First-principles data

* missing O atom near the interface of amorphous Al2O3 with amorphous InGa3Zn2O8, 0.3 Å into the amorphous InGa3Zn2O8 from interface 1: TASK (remark: one site in one model; a metastable level in HSE06; the same calculation in HSE06 missed its lab check) +1/0 trap level above the valence band edge of amorphous InGa3Zn2O8 1.34 eV
* V_O + S near the interface of a-HfO2 on a-InGa3Zn2O8, 0.2 Å into the amorphous HfO2 from interface 1: DFT-r2SCAN (remark: one site in one model; one charge is only metastable; the glass itself may hold the carrier; includes a wider rearrangement of the stack; the same calculation in HSE06 missed its lab check) +4/0 trap level above the valence band edge of amorphous InGa3Zn2O8 1.85 eV, +2/+1 trap level above the valence band edge of amorphous InGa3Zn2O8 2.44 eV